- cubic Cs2LiLuF6 (cesium lithium lutetium fluoride) in Fm-3m: HSE06 calculated Eg^dir 9.53 eV
- monoclinic NiHf2Te4 (nickel hafnium telluride) in Pm: r2SCAN+rVV10 net spin moment 0.00 Bohr magnetons per atom